Calculated properties

| crystal | symmetry | case | method | remark | result | observed |
|---|---|---|---|---|---|---|
| CrMo2V | Pmna, No. 53 | - | r²SCAN | - | maximum magnetic moment on an individual atom 1.66 Bohr magnetons; magnetisation μ0M 0.00 T; spin polarization ratio at the Fermi energy (absolute value) 0.00 %; energy change from FM to the most stable non-FM ordering -68 meV per magnetic atom | - |
| RuB3 | P-6m2, No. 187 | - | r²SCAN | - | calculated density 6.70 g cm⁻³; energy relative to competing phases 42 meV atom⁻¹; cohesion energy 6.41 eV atom⁻¹; N(EF) 0.18 per eV per atom | - |
| FeMn3C | Pm-3m, No. 221 | - | r²SCAN | the magnetic order is undecided | total magnetic moment per atom 0.00 μ_B/atom | - |
| Ti2GeO5 | P4/nmm, No. 129 | - | r2SCAN+U | - | total magnetic moment per atom 0.00 μ_B/atom | - |
| boron nitride | F-43m, No. 216 | - | r2SCAN+rVV10 | - | incompressibility 395 GPa | bulk modulus = 400 GPa (cubic) |
| V2OCl4 | P-1, No. 2 | - | HSE06+D3 | the magnetic order is undecided | maximum magnetic moment on an individual atom 1.50 Bohr magnetons; magnetisation μ0M 0.34 T; energy change from FM to the most stable non-FM ordering 0.0 meV per magnetic atom | - |
| ZrSr3Se5 | P2_1/c, No. 14 | - | r²SCAN | - | calculated density 4.33 g cm⁻³; energy relative to competing phases 30 meV atom⁻¹; cohesion energy 4.71 eV atom⁻¹ | - |
| Tl2Re3Cl18 | P1 | (-332) surface | r2SCAN+rVV10 | may be polar | γ_surf 0.20 J/m2 | - |
| Ga2Cu3P4 | R3m, No. 160 | - | r2SCAN+rVV10 | - | calculated density 4.96 g cm⁻³; energy relative to competing phases 63 meV atom⁻¹; cohesion energy 3.86 eV atom⁻¹; N(EF) 0.30 per eV per atom | - |
| CoBO3 | R-3c, No. 167 | - | HSE | - | calculated smallest direct gap 3.34 eV | - |
| VO | Cmcm | - | r2SCAN+U | - | incompressibility 183 GPa | - |
| Fe13Si2(001) | P-1, No. 2 | - | r²SCAN | - | γ_surf 2.44 J/m2 | - |
| InSc2Ba3NaAs2O5(105) | I-4m2, No. 119 | - | r²SCAN | may be polar | γ_surf 0.77 J/m2 | - |
| AlOsMnTi(221) | F-43m, No. 216 | - | r2SCAN+rVV10 | - | γ_surf 2.56 J/m2 | - |
| K2[B(OH)3](C4H2O4) | P212121 | - | r²SCAN | - | calculated density 1.91 g cm⁻³; energy relative to competing phases 100 meV atom⁻¹; cohesion energy 4.96 eV atom⁻¹ | - |
| Sn2Ru4TaLu | P4/mmm, No. 123 | - | r²SCAN | - | calculated Eg 0.00 eV | - |